Relaxed structures from a DFT study of an adlayer of acac on Al-terminated NiAl(100)

They can include metastable forms and reference structures, such as a clean host or a free molecule. Learned potentials proposed many of the starting structures, and made any amorphous part.

A slab (Al48C15H21Ni36O6), relaxed in rev-vdW-DF2 with the first 48 atoms held:
126
Lattice="10.3862 0 0 -3.9947 9.5872 0 0 0 27.5" pbc="T T F"
Al 1.997 0.4 6
Al 5.992 1.198 6
Al -0.399 1.997 6
Al 3.595 2.796 6
Al 7.59 3.595 6
Al 1.198 4.394 6
Al 5.193 5.193 6
Al -1.198 5.992 6
Al 2.796 6.791 6
Al 6.791 7.59 6
Al 0.399 8.389 6
Al 4.394 9.188 6
Ni 0 0 7.44
Ni 3.995 0.799 7.44
Ni 7.989 1.598 7.44
Ni 1.598 2.397 7.44
Ni 5.593 3.196 7.44
Ni -0.799 3.995 7.44
Ni 3.196 4.794 7.44
Ni 7.19 5.593 7.44
Ni 0.799 6.392 7.44
Ni 4.794 7.19 7.44
Ni -1.598 7.989 7.44
Ni 2.397 8.788 7.44
Al 1.997 0.4 8.881
Al 5.992 1.198 8.881
Al -0.399 1.997 8.881
Al 3.595 2.796 8.881
Al 7.59 3.595 8.881
Al 1.198 4.394 8.881
Al 5.193 5.193 8.881
Al -1.198 5.992 8.881
Al 2.796 6.791 8.881
Al 6.791 7.59 8.881
Al 0.399 8.389 8.881
Al 4.394 9.188 8.881
Ni 0 0 10.321
Ni 3.995 0.799 10.321
Ni 7.989 1.598 10.321
Ni 1.598 2.397 10.321
Ni 5.593 3.196 10.321
Ni -0.799 3.995 10.321
Ni 3.196 4.794 10.321
Ni 7.19 5.593 10.321
Ni 0.799 6.392 10.321
Ni 4.794 7.19 10.321
Ni -1.598 7.989 10.321
Ni 2.397 8.788 10.321
Al 1.999 0.389 11.731
Al 5.998 1.222 11.734
Al -0.41 1.991 11.746
Al 3.612 2.805 11.734
Al 1.203 4.41 11.745
Al 5.183 5.187 11.741
Al -1.185 5.988 11.737
Al 6.795 7.601 11.718
Al 0.388 8.377 11.743
Al 4.391 9.195 11.733
Al 7.593 3.582 11.754
Al 2.782 6.779 11.752
Ni 1.615 2.409 13.07
Ni 7.202 5.605 13.074
Ni 2.38 8.811 13.08
Ni 4.012 0.813 13.211
Ni -0.788 3.972 13.201
Ni 4.783 7.193 13.167
Ni 6.365 9.58 13.2
Ni 7.991 1.587 13.275
Ni 5.594 3.221 13.251
Ni 3.203 4.782 13.255
Ni 0.773 6.36 13.267
Ni -1.588 7.977 13.255
Al 2.004 0.413 14.52
Al 6.786 7.595 14.515
Al 6.008 1.207 14.576
Al -0.395 1.967 14.623
Al 3.588 2.799 14.598
Al 7.596 3.607 14.628
Al 1.181 4.319 14.628
Al 5.258 5.238 14.607
Al -1.223 5.966 14.604
Al 2.777 6.764 14.591
Al 0.44 8.393 14.582
Al 4.338 9.144 14.607
O 1.83 1.066 16.151
O 3.717 8.807 16.249
O -1.78 5.653 16.267
O 5.738 1.167 16.403
C 0.701 1.909 16.386
O 3.536 3.12 16.449
C 7.594 4.665 16.416
O 6.689 7.615 16.358
C 2.703 7.804 16.364
C 6.08 5.333 16.515
C 1.247 8.437 16.536
C 1.191 3.454 16.564
C 5.166 0.188 17.019
C 2.512 3.479 17.132
C 6.26 6.649 17.079
H 0.462 3.957 17.218
H 5.529 4.675 17.204
H 0.632 7.762 17.15
H 10.143 0.332 17.476
H 3.838 6.38 17.55
C 2.94 7.005 17.639
C 0.063 1.372 17.663
C 7.824 3.945 17.735
H 8.85 3.563 17.754
H 2.088 6.338 17.829
H 3.301 0.611 17.902
H 7.131 3.098 17.858
H 9.559 1.928 17.977
C 4.358 0.539 18.226
H 0.789 1.362 18.499
C 6.17 6.95 18.541
H 3.064 7.677 18.511
H 4.667 1.517 18.614
C 2.751 3.767 18.582
H 7.72 4.627 18.599
H 5.734 7.945 18.706
H 3.778 4.106 18.772
H 7.211 6.973 18.917
H 2.024 4.484 18.982
H 0.438 9.352 19
H 2.595 2.815 19.124
H 5.616 6.187 19.098

A slab (Al48C15H21Ni36O6), relaxed in rev-vdW-DF2 with the first 48 atoms held:
126
Lattice="10.3862 0 0 -3.9947 9.5872 0 0 0 27.5" pbc="T T F"
Al 1.997 0.4 6
Al 5.992 1.198 6
Al -0.399 1.997 6
Al 3.595 2.796 6
Al 7.59 3.595 6
Al 1.198 4.394 6
Al 5.193 5.193 6
Al -1.198 5.992 6
Al 2.796 6.791 6
Al 6.791 7.59 6
Al 0.399 8.389 6
Al 4.394 9.188 6
Ni 0 0 7.44
Ni 3.995 0.799 7.44
Ni 7.989 1.598 7.44
Ni 1.598 2.397 7.44
Ni 5.593 3.196 7.44
Ni -0.799 3.995 7.44
Ni 3.196 4.794 7.44
Ni 7.19 5.593 7.44
Ni 0.799 6.392 7.44
Ni 4.794 7.19 7.44
Ni -1.598 7.989 7.44
Ni 2.397 8.788 7.44
Al 1.997 0.4 8.881
Al 5.992 1.198 8.881
Al -0.399 1.997 8.881
Al 3.595 2.796 8.881
Al 7.59 3.595 8.881
Al 1.198 4.394 8.881
Al 5.193 5.193 8.881
Al -1.198 5.992 8.881
Al 2.796 6.791 8.881
Al 6.791 7.59 8.881
Al 0.399 8.389 8.881
Al 4.394 9.188 8.881
Ni 0 0 10.321
Ni 3.995 0.799 10.321
Ni 7.989 1.598 10.321
Ni 1.598 2.397 10.321
Ni 5.593 3.196 10.321
Ni -0.799 3.995 10.321
Ni 3.196 4.794 10.321
Ni 7.19 5.593 10.321
Ni 0.799 6.392 10.321
Ni 4.794 7.19 10.321
Ni -1.598 7.989 10.321
Ni 2.397 8.788 10.321
Al 1.991 0.385 11.749
Al 6 1.219 11.728
Al -0.41 1.988 11.741
Al 3.602 2.799 11.736
Al 7.583 3.58 11.749
Al 1.206 4.414 11.728
Al 5.183 5.184 11.741
Al -1.192 5.995 11.736
Al 2.79 6.776 11.749
Al 6.799 7.61 11.728
Al 0.389 8.38 11.741
Al 4.4 9.191 11.736
Ni 1.598 2.411 13.077
Ni 7.19 5.607 13.077
Ni 2.397 8.803 13.077
Ni 10.354 0.009 13.25
Ni 3.998 0.792 13.168
Ni -0.796 3.988 13.169
Ni 4.796 7.184 13.168
Ni 8.013 1.581 13.273
Ni 5.56 3.205 13.25
Ni 3.22 4.776 13.273
Ni 0.767 6.4 13.25
Ni -1.574 7.972 13.273
Al 5.992 1.194 14.528
Al 1.199 4.389 14.528
Al 6.792 7.585 14.528
Al 1.986 0.394 14.58
Al -0.347 2.02 14.624
Al 3.555 2.758 14.619
Al 7.579 3.589 14.58
Al 5.245 5.216 14.623
Al -1.238 5.954 14.619
Al 2.785 6.785 14.58
Al 0.452 8.412 14.623
Al 4.354 9.149 14.619
O 3.01 2.342 16.273
O -1.783 5.537 16.274
O 3.81 8.733 16.274
O 5.919 1.169 16.375
C 1.966 1.378 16.385
O 1.124 4.365 16.375
C 7.558 4.574 16.386
O 6.718 7.561 16.375
C 2.765 7.769 16.386
C 0.479 2.09 16.53
C 6.071 5.287 16.53
C 1.278 8.481 16.53
C 5.479 0.205 17.093
C 0.685 3.402 17.093
C 6.278 6.598 17.093
H -0.089 1.455 17.227
H 5.503 4.651 17.227
H 0.71 7.846 17.226
H 8.64 3.109 17.554
H 3.848 6.305 17.554
H -0.945 9.501 17.552
C 2.164 0.555 17.652
C 7.755 3.751 17.652
C 2.963 6.947 17.653
H 6.896 3.088 17.818
H 2.103 6.283 17.818
H -2.69 9.478 17.817
H 2.305 1.202 18.539
H 7.897 4.399 18.539
H 3.104 7.594 18.54
C 5.396 0.496 18.558
C 0.6 3.695 18.557
C 6.193 6.891 18.557
H 4.996 1.505 18.73
H 0.195 4.702 18.727
H 5.789 7.899 18.727
H 6.435 0.472 18.938
H 1.638 3.675 18.939
H 7.232 6.871 18.938
H 0.016 2.945 19.102
H 5.61 6.141 19.103
H 0.816 9.335 19.103

A slab (Al48C15H21Ni36O6), relaxed in rev-vdW-DF2 with the first 48 atoms held:
126
Lattice="10.3862 0 0 -3.9947 9.5872 0 0 0 27.5" pbc="T T F"
Al 1.997 0.4 6
Al 5.992 1.198 6
Al -0.399 1.997 6
Al 3.595 2.796 6
Al 7.59 3.595 6
Al 1.198 4.394 6
Al 5.193 5.193 6
Al -1.198 5.992 6
Al 2.796 6.791 6
Al 6.791 7.59 6
Al 0.399 8.389 6
Al 4.394 9.188 6
Ni 0 0 7.44
Ni 3.995 0.799 7.44
Ni 7.989 1.598 7.44
Ni 1.598 2.397 7.44
Ni 5.593 3.196 7.44
Ni -0.799 3.995 7.44
Ni 3.196 4.794 7.44
Ni 7.19 5.593 7.44
Ni 0.799 6.392 7.44
Ni 4.794 7.19 7.44
Ni -1.598 7.989 7.44
Ni 2.397 8.788 7.44
Al 1.997 0.4 8.881
Al 5.992 1.198 8.881
Al -0.399 1.997 8.881
Al 3.595 2.796 8.881
Al 7.59 3.595 8.881
Al 1.198 4.394 8.881
Al 5.193 5.193 8.881
Al -1.198 5.992 8.881
Al 2.796 6.791 8.881
Al 6.791 7.59 8.881
Al 0.399 8.389 8.881
Al 4.394 9.188 8.881
Ni 0 0 10.321
Ni 3.995 0.799 10.321
Ni 7.989 1.598 10.321
Ni 1.598 2.397 10.321
Ni 5.593 3.196 10.321
Ni -0.799 3.995 10.321
Ni 3.196 4.794 10.321
Ni 7.19 5.593 10.321
Ni 0.799 6.392 10.321
Ni 4.794 7.19 10.321
Ni -1.598 7.989 10.321
Ni 2.397 8.788 10.321
Al 2.007 0.428 11.736
Al -0.389 2.007 11.74
Al 3.575 2.778 11.749
Al 7.584 3.626 11.729
Al 5.203 5.18 11.729
Al 2.794 6.797 11.744
Al 6.795 7.591 11.744
Al 0.419 8.387 11.735
Al 4.395 9.184 11.726
Al 5.979 1.189 11.75
Al 1.181 4.381 11.769
Al -1.192 5.977 11.751
Ni 7.992 1.654 13.032
Ni 3.204 4.793 13.081
Ni -1.561 8.022 13.076
Ni 0.018 0.018 13.185
Ni 5.566 3.167 13.238
Ni 7.186 5.619 13.223
Ni 4.822 7.136 13.217
Ni 2.383 8.784 13.238
Ni 4.011 0.779 13.264
Ni 1.51 2.404 13.289
Ni -0.81 3.944 13.288
Ni 0.801 6.365 13.257
Al 4.397 9.117 14.452
Al 1.974 0.392 14.562
Al 6.051 1.172 14.634
Al 3.565 2.8 14.557
Al 7.535 3.61 14.553
Al 5.183 5.168 14.603
Al -1.215 6.015 14.57
Al 2.806 6.746 14.58
Al 6.819 7.609 14.607
Al 0.393 8.347 14.621
Al 1.187 4.383 14.706
Al -0.545 1.879 14.791
O 8.608 0.671 15.842
O 3.409 3.505 16.181
O -1.357 6.791 16.17
C 7.329 1.275 16.307
C -2.467 7.684 16.374
O 0.382 8.887 16.4
O -0.451 2.79 16.459
C 2.343 4.404 16.453
O 5.147 5.476 16.466
C 2.847 5.978 16.491
C 7.571 2.771 16.567
C -1.978 9.157 16.551
C 8.841 3.201 17.027
C -0.655 9.428 16.97
H 1.274 0.139 17.128
H 6.727 3.214 17.113
C 4.139 5.952 17.106
H 2.11 6.505 17.118
H 2.76 9.106 17.457
C 7.042 0.569 17.625
H 4.144 1.711 17.663
H 6.931 6.284 17.68
C 7.294 7.315 17.712
H -0.977 5.143 17.754
H 1.343 3.095 17.851
C 1.863 4.061 17.858
H 6.453 7.984 17.949
C 3.615 0.828 18.061
C -1.425 4.207 18.126
H 6.224 1.059 18.164
H 7.945 0.599 18.264
H 1.176 4.821 18.254
H 2.688 1.167 18.537
H 2.727 3.974 18.54
C 4.321 6.344 18.542
H -2.338 7.404 18.519
H 7.98 4.432 18.558
H 4.37 7.443 18.617
H 4.258 0.347 18.815
H -0.77 3.8 18.911
H 5.238 5.924 18.971
H 3.447 6.026 19.125

A slab (Al48C20H28Ni36O8), relaxed in rev-vdW-DF2 with the first 48 atoms held:
140
Lattice="10.3862 0 0 -3.9947 9.5872 0 0 0 27.5" pbc="T T F"
Al 1.997 0.4 6
Al 5.992 1.198 6
Al -0.399 1.997 6
Al 3.595 2.796 6
Al 7.59 3.595 6
Al 1.198 4.394 6
Al 5.193 5.193 6
Al -1.198 5.992 6
Al 2.796 6.791 6
Al 6.791 7.59 6
Al 0.399 8.389 6
Al 4.394 9.188 6
Ni 0 0 7.44
Ni 3.995 0.799 7.44
Ni 7.989 1.598 7.44
Ni 1.598 2.397 7.44
Ni 5.593 3.196 7.44
Ni -0.799 3.995 7.44
Ni 3.196 4.794 7.44
Ni 7.19 5.593 7.44
Ni 0.799 6.392 7.44
Ni 4.794 7.19 7.44
Ni -1.598 7.989 7.44
Ni 2.397 8.788 7.44
Al 1.997 0.4 8.881
Al 5.992 1.198 8.881
Al -0.399 1.997 8.881
Al 3.595 2.796 8.881
Al 7.59 3.595 8.881
Al 1.198 4.394 8.881
Al 5.193 5.193 8.881
Al -1.198 5.992 8.881
Al 2.796 6.791 8.881
Al 6.791 7.59 8.881
Al 0.399 8.389 8.881
Al 4.394 9.188 8.881
Ni 0 0 10.321
Ni 3.995 0.799 10.321
Ni 7.989 1.598 10.321
Ni 1.598 2.397 10.321
Ni 5.593 3.196 10.321
Ni -0.799 3.995 10.321
Ni 3.196 4.794 10.321
Ni 7.19 5.593 10.321
Ni 0.799 6.392 10.321
Ni 4.794 7.19 10.321
Ni -1.598 7.989 10.321
Ni 2.397 8.788 10.321
Al 1.993 0.399 11.74
Al 5.995 1.198 11.719
Al -0.394 1.994 11.727
Al 3.59 2.8 11.727
Al 7.589 3.598 11.719
Al 1.2 4.39 11.741
Al 5.189 5.193 11.74
Al -1.195 5.992 11.719
Al 2.802 6.788 11.727
Al 6.786 7.594 11.727
Al 0.398 8.392 11.719
Al 4.396 9.184 11.74
Ni 4.002 0.805 13.154
Ni 7.991 1.609 13.155
Ni 1.594 2.387 13.214
Ni 5.591 3.191 13.212
Ni -0.802 3.994 13.213
Ni 3.191 4.785 13.213
Ni 7.198 5.598 13.154
Ni 0.8 6.402 13.155
Ni 4.79 7.181 13.214
Ni -1.599 7.985 13.211
Ni 2.394 8.788 13.213
Ni 6.387 9.579 13.213
Al 6.036 1.21 14.54
Al 7.581 3.641 14.538
Al -1.155 6.003 14.539
Al 0.391 8.434 14.537
Al 1.978 0.402 14.576
Al -0.435 2.001 14.553
Al 3.611 2.762 14.557
Al 1.213 4.38 14.573
Al 5.173 5.196 14.576
Al 2.761 6.795 14.552
Al 6.807 7.556 14.557
Al 4.41 9.174 14.573
O 6.228 1.055 16.373
O -0.67 1.916 16.378
O 3.617 2.507 16.377
O 7.376 3.758 16.365
O -0.963 5.85 16.372
O 2.527 6.711 16.378
O 6.813 7.301 16.377
O 0.185 8.55 16.364
C 2.25 0.457 16.608
C 1.169 4.661 16.609
C 5.445 5.251 16.608
C 4.365 9.452 16.608
H 1.29 0.31 17.144
C 7.025 0.322 17.076
C 9.234 0.973 17.133
C 2.929 1.694 17.129
H 1.409 3.721 17.143
C 6.398 4.211 17.085
C -0.166 5.118 17.077
H 4.486 5.105 17.144
C 2.043 5.769 17.133
C 6.124 6.489 17.128
H 4.605 8.511 17.141
C -0.793 9.003 17.084
H -1.393 3.856 18.203
H 1.795 8.655 18.202
C -0.692 4.681 18.406
C 2.504 9.472 18.406
H 6.648 2.626 18.481
C 6.299 3.665 18.474
H -0.541 7.417 18.48
C -0.892 8.456 18.473
C 9.494 1.138 18.608
C 2.992 1.984 18.599
C 2.306 5.933 18.607
C 6.187 6.78 18.599
H 0.079 1.632 18.754
H 2.96 3.07 18.765
H 5.264 3.715 18.838
H 3.276 6.428 18.753
H 6.156 7.866 18.763
H -1.928 8.504 18.837
H 5.937 0.686 18.911
H -1.264 5.479 18.905
H 9.49 0.174 19.133
H 2.172 1.502 19.148
H 3.94 1.628 19.052
H 8.738 1.776 19.105
H 0.093 4.313 19.077
H 2.304 4.968 19.131
H 5.366 6.299 19.148
H 7.134 6.423 19.053
H 1.55 6.569 19.106
H 3.288 9.093 19.073
H 6.926 4.231 19.19
H -0.266 9.022 19.19

A slab (Al48C20H28Ni36O8), relaxed in rev-vdW-DF2 with the first 48 atoms held:
140
Lattice="10.3862 0 0 -3.9947 9.5872 0 0 0 27.5" pbc="T T F"
Al 1.997 0.4 6
Al 5.992 1.198 6
Al -0.399 1.997 6
Al 3.595 2.796 6
Al 7.59 3.595 6
Al 1.198 4.394 6
Al 5.193 5.193 6
Al -1.198 5.992 6
Al 2.796 6.791 6
Al 6.791 7.59 6
Al 0.399 8.389 6
Al 4.394 9.188 6
Ni 0 0 7.44
Ni 3.995 0.799 7.44
Ni 7.989 1.598 7.44
Ni 1.598 2.397 7.44
Ni 5.593 3.196 7.44
Ni -0.799 3.995 7.44
Ni 3.196 4.794 7.44
Ni 7.19 5.593 7.44
Ni 0.799 6.392 7.44
Ni 4.794 7.19 7.44
Ni -1.598 7.989 7.44
Ni 2.397 8.788 7.44
Al 1.997 0.4 8.881
Al 5.992 1.198 8.881
Al -0.399 1.997 8.881
Al 3.595 2.796 8.881
Al 7.59 3.595 8.881
Al 1.198 4.394 8.881
Al 5.193 5.193 8.881
Al -1.198 5.992 8.881
Al 2.796 6.791 8.881
Al 6.791 7.59 8.881
Al 0.399 8.389 8.881
Al 4.394 9.188 8.881
Ni 0 0 10.321
Ni 3.995 0.799 10.321
Ni 7.989 1.598 10.321
Ni 1.598 2.397 10.321
Ni 5.593 3.196 10.321
Ni -0.799 3.995 10.321
Ni 3.196 4.794 10.321
Ni 7.19 5.593 10.321
Ni 0.799 6.392 10.321
Ni 4.794 7.19 10.321
Ni -1.598 7.989 10.321
Ni 2.397 8.788 10.321
Al 5.984 1.202 11.729
Al -0.358 1.943 11.72
Al 3.588 2.824 11.719
Al 7.55 3.606 11.717
Al 2.815 6.839 11.746
Al 0.427 8.384 11.744
Al 1.952 0.416 11.759
Al 1.177 4.429 11.761
Al 5.19 5.216 11.758
Al -1.214 5.981 11.782
Al 6.796 7.526 11.798
Al 4.452 9.141 11.794
Ni 8.014 1.615 12.994
Ni -0.877 3.891 13.019
Ni 3.974 0.789 13.14
Ni 3.186 4.904 13.111
Ni -1.548 8.027 13.055
Ni 1.615 2.568 13.234
Ni 5.579 3.223 13.192
Ni 2.43 8.85 13.204
Ni 7.142 5.482 13.278
Ni 0.811 6.399 13.26
Ni 4.876 7.105 13.424
Ni 6.431 9.27 13.446
Al -0.301 1.879 14.446
Al 3.579 2.795 14.464
Al 2.032 0.41 14.568
Al 5.891 1.136 14.615
Al -1.238 5.891 14.623
Al 2.797 6.891 14.634
Al 0.373 8.288 14.694
Al 4.344 9.346 14.697
Al 7.541 3.476 14.762
Al 1.224 4.457 14.844
Al 5.021 5.014 14.836
Al 6.642 7.516 15.225
O -0.42 4.641 15.739
O 6.911 2.027 15.828
O -2.052 7.008 15.862
O 4.996 0.045 16.018
O 3.845 3.842 15.957
C 8.095 1.242 16.279
C 9.313 2.212 16.253
C -1.473 3.689 16.314
O 5.794 5.936 16.318
C -0.908 7.831 16.305
O 2.889 7.284 16.397
C 2.453 4.236 16.53
C -1.229 9.299 16.61
H 1.854 2.111 16.657
C 3.993 0.364 16.83
O 6.321 8.534 16.804
H -0.41 1.896 17.075
C 1.892 3.026 17.263
H -1.976 9.516 17.378
H 6.037 3.634 17.536
H -0.04 6.188 17.454
C 2.786 6.588 17.532
H 6.892 0.04 17.574
C 7.749 0.715 17.648
H 4.593 2.249 17.646
H 0.867 3.269 17.558
C 2.585 5.253 17.597
C 5.926 5.764 17.628
C -0.397 7.211 17.598
C -1.676 4.155 17.74
H -2.09 5.168 17.812
C 4.331 1.238 17.978
H 0.436 7.809 17.986
C 6.435 8.148 18.033
H 8.585 0.147 18.056
H 2.443 2.829 18.194
C 5.666 4.42 18.206
H 8.05 3.458 18.265
H -0.713 4.155 18.287
H 4.581 4.287 18.316
H 7.511 1.529 18.359
C 6.297 6.818 18.447
H -1.194 7.204 18.368
H 5.223 0.82 18.468
H 2.484 4.87 18.621
H 0.332 0.614 18.658
H 3.512 1.278 18.703
C 2.902 7.368 18.815
H 3.895 7.827 18.907
H 2.165 8.182 18.867
C -3.668 9.192 19.088
H 6.14 4.329 19.192
H 6.419 6.602 19.509
H -2.688 8.994 19.553
H 2.745 6.705 19.676
H 5.967 9.15 19.893

A slab (Al48C20H28Ni36O8), relaxed in rev-vdW-DF2 with the first 48 atoms held:
140
Lattice="10.3862 0 0 -3.9947 9.5872 0 0 0 27.5" pbc="T T F"
Al 1.997 0.4 6
Al 5.992 1.198 6
Al -0.399 1.997 6
Al 3.595 2.796 6
Al 7.59 3.595 6
Al 1.198 4.394 6
Al 5.193 5.193 6
Al -1.198 5.992 6
Al 2.796 6.791 6
Al 6.791 7.59 6
Al 0.399 8.389 6
Al 4.394 9.188 6
Ni 0 0 7.44
Ni 3.995 0.799 7.44
Ni 7.989 1.598 7.44
Ni 1.598 2.397 7.44
Ni 5.593 3.196 7.44
Ni -0.799 3.995 7.44
Ni 3.196 4.794 7.44
Ni 7.19 5.593 7.44
Ni 0.799 6.392 7.44
Ni 4.794 7.19 7.44
Ni -1.598 7.989 7.44
Ni 2.397 8.788 7.44
Al 1.997 0.4 8.881
Al 5.992 1.198 8.881
Al -0.399 1.997 8.881
Al 3.595 2.796 8.881
Al 7.59 3.595 8.881
Al 1.198 4.394 8.881
Al 5.193 5.193 8.881
Al -1.198 5.992 8.881
Al 2.796 6.791 8.881
Al 6.791 7.59 8.881
Al 0.399 8.389 8.881
Al 4.394 9.188 8.881
Ni 0 0 10.321
Ni 3.995 0.799 10.321
Ni 7.989 1.598 10.321
Ni 1.598 2.397 10.321
Ni 5.593 3.196 10.321
Ni -0.799 3.995 10.321
Ni 3.196 4.794 10.321
Ni 7.19 5.593 10.321
Ni 0.799 6.392 10.321
Ni 4.794 7.19 10.321
Ni -1.598 7.989 10.321
Ni 2.397 8.788 10.321
Al 1.998 0.395 11.71
Al -0.371 2.04 11.708
Al 3.657 2.809 11.748
Al 1.222 4.414 11.732
Al 6.756 7.559 11.748
Al 4.324 9.156 11.71
Al 5.991 1.203 11.75
Al 7.606 3.637 11.772
Al 5.217 5.183 11.785
Al -1.211 5.977 11.771
Al 2.787 6.779 11.765
Al 0.38 8.363 11.754
Ni 10.291 0.022 12.983
Ni 8.087 1.645 13.119
Ni 1.659 2.452 13.154
Ni -1.678 7.945 13.207
Ni 3.98 0.736 13.27
Ni -0.733 3.994 13.258
Ni 3.251 4.821 13.26
Ni 7.183 5.638 13.344
Ni 0.775 6.333 13.269
Ni 4.736 7.101 13.331
Ni 2.27 8.644 13.328
Ni 5.761 3.33 13.403
Al 1.957 0.408 14.426
Al 6.037 1.182 14.416
Al 4.322 9.182 14.413
Al 3.653 2.77 14.492
Al -0.274 1.908 14.64
Al 1.257 4.35 14.626
Al 6.724 7.729 14.607
Al 0.28 8.326 14.634
Al 7.773 3.554 14.75
Al -1.207 5.995 14.734
Al 2.756 6.737 14.754
Al 5.23 5.214 14.893
O 0.823 0.776 15.831
O 8.91 2.089 16.139
O 3.919 3.409 16.14
O -0.447 7.243 16.131
O -1.866 4.821 16.154
C 6.588 9.086 16.25
O 1.136 4.083 16.392
C 5.134 9.314 16.499
O 2.663 6.873 16.567
C 8.466 0.94 16.652
O 5.46 5.63 16.69
H 4.634 8.451 16.945
H 6.517 1.797 17.03
H 4.37 0.965 17.108
H 6.622 0.012 17.2
H -2.029 8.784 17.345
C 7.147 0.96 17.366
C 4.124 3.038 17.38
H 2.712 1.426 17.47
C -1.663 4.882 17.478
C -0.429 7.062 17.464
C -3.1 8.696 17.53
C 3.759 1.646 17.729
C 1.454 4.162 17.659
C 2.621 6.442 17.812
H 7.076 7.659 17.798
H 0.937 8.664 17.805
H 0.658 2.181 17.94
C 5.324 5.146 17.913
H 7.163 3.535 18.038
C -0.998 5.95 18.061
H 8.798 2.886 18.241
C 4.791 3.893 18.242
C 8.188 3.792 18.332
C 2.088 5.239 18.275
C 0.119 8.143 18.317
H -3.365 9.359 18.378
H 7.302 1.077 18.455
C 1.006 3.026 18.547
H 4.098 7.843 18.555
H -0.645 8.893 18.565
H 3.94 1.425 18.79
H 7.038 5.972 18.919
C 3.146 7.394 18.858
C 5.946 5.926 19.036
H 2.464 8.238 19.027
H -0.899 5.906 19.146
H 5.604 6.966 19.068
H 1.821 2.689 19.204
H 0.188 3.348 19.209
H 4.861 3.587 19.287
H 0.482 7.728 19.265
H 8.181 4.1 19.386
H 2.214 5.098 19.351
H 3.292 6.885 19.819
H 5.716 5.46 20.003

A slab (Al48C20H28Ni36O8), relaxed in rev-vdW-DF2 with the first 48 atoms held:
140
Lattice="10.3862 0 0 -3.9947 9.5872 0 0 0 27.5" pbc="T T F"
Al 1.997 0.4 6
Al 5.992 1.198 6
Al -0.399 1.997 6
Al 3.595 2.796 6
Al 7.59 3.595 6
Al 1.198 4.394 6
Al 5.193 5.193 6
Al -1.198 5.992 6
Al 2.796 6.791 6
Al 6.791 7.59 6
Al 0.399 8.389 6
Al 4.394 9.188 6
Ni 0 0 7.44
Ni 3.995 0.799 7.44
Ni 7.989 1.598 7.44
Ni 1.598 2.397 7.44
Ni 5.593 3.196 7.44
Ni -0.799 3.995 7.44
Ni 3.196 4.794 7.44
Ni 7.19 5.593 7.44
Ni 0.799 6.392 7.44
Ni 4.794 7.19 7.44
Ni -1.598 7.989 7.44
Ni 2.397 8.788 7.44
Al 1.997 0.4 8.881
Al 5.992 1.198 8.881
Al -0.399 1.997 8.881
Al 3.595 2.796 8.881
Al 7.59 3.595 8.881
Al 1.198 4.394 8.881
Al 5.193 5.193 8.881
Al -1.198 5.992 8.881
Al 2.796 6.791 8.881
Al 6.791 7.59 8.881
Al 0.399 8.389 8.881
Al 4.394 9.188 8.881
Ni 0 0 10.321
Ni 3.995 0.799 10.321
Ni 7.989 1.598 10.321
Ni 1.598 2.397 10.321
Ni 5.593 3.196 10.321
Ni -0.799 3.995 10.321
Ni 3.196 4.794 10.321
Ni 7.19 5.593 10.321
Ni 0.799 6.392 10.321
Ni 4.794 7.19 10.321
Ni -1.598 7.989 10.321
Ni 2.397 8.788 10.321
Al 1.998 0.396 11.71
Al 5.99 1.204 11.75
Al -0.371 2.041 11.708
Al 3.658 2.81 11.748
Al 1.222 4.415 11.731
Al 6.755 7.558 11.75
Al 4.324 9.156 11.709
Al 7.606 3.638 11.773
Al 5.218 5.183 11.787
Al -1.213 5.978 11.772
Al 2.788 6.779 11.765
Al 0.378 8.363 11.754
Ni 10.29 0.022 12.983
Ni 8.085 1.645 13.117
Ni 1.661 2.455 13.153
Ni -1.681 7.947 13.209
Ni 3.977 0.737 13.27
Ni -0.734 3.996 13.258
Ni 3.251 4.823 13.257
Ni 0.774 6.336 13.269
Ni 4.737 7.098 13.337
Ni 2.269 8.647 13.325
Ni 5.767 3.335 13.409
Ni 7.182 5.64 13.35
Al 1.954 0.411 14.427
Al 6.034 1.183 14.414
Al 4.32 9.184 14.412
Al 3.655 2.773 14.489
Al -0.274 1.911 14.634
Al 1.256 4.352 14.625
Al 6.721 7.733 14.613
Al 0.28 8.33 14.633
Al -1.206 6 14.737
Al 7.779 3.555 14.757
Al 2.755 6.74 14.751
Al 5.228 5.213 14.907
O 0.82 0.783 15.833
O 8.904 2.102 16.13
O 3.935 3.436 16.13
O -0.444 7.255 16.13
O -1.858 4.831 16.158
C 6.581 9.095 16.254
O 1.142 4.079 16.39
C 5.127 9.328 16.5
C 8.459 0.954 16.647
O 2.658 6.875 16.562
O 5.47 5.644 16.702
H 6.513 1.818 17.025
H 4.626 8.468 16.951
H 4.368 0.983 17.098
H 6.612 0.031 17.192
C 7.14 0.978 17.361
H 2.707 1.45 17.43
C 4.127 3.057 17.372
H -2.04 8.78 17.357
C -1.653 4.894 17.482
C -0.425 7.078 17.464
C -3.113 8.706 17.537
C 3.75 1.665 17.709
C 1.455 4.163 17.658
C 2.615 6.446 17.809
H 7.049 7.674 17.81
H 0.937 8.684 17.801
H 0.647 2.187 17.945
C 5.334 5.154 17.922
H 7.173 3.551 18.052
C -0.991 5.966 18.063
H 8.807 2.896 18.24
C 4.794 3.902 18.243
C 8.202 3.804 18.337
C 2.084 5.244 18.273
C 0.12 8.163 18.314
H 7.294 1.092 18.45
H -3.375 9.377 18.38
C 1.008 3.028 18.549
H 4.107 7.828 18.552
H -0.646 8.914 18.558
H 3.911 1.441 18.771
H 7.047 5.991 18.921
C 3.144 7.4 18.851
H 2.475 8.256 19.004
H -0.892 5.924 19.149
C 5.958 5.926 19.051
H 5.598 6.959 19.105
H 1.826 2.684 19.197
H 0.199 3.355 19.221
H 4.858 3.589 19.287
H 0.483 7.753 19.265
H 8.205 4.11 19.392
H 2.208 5.105 19.35
H 3.273 6.898 19.818
H 5.748 5.439 20.013
